When gaseous PdCp2 (name: bis(cyclopentadienyl)palladium) is calculated with PBE0-D3(BJ)//ωB97X-D3(BJ) (remark: a ground state's spin is unsure), the electronic energy of the singlet relative to the triplet is 0.07 eV.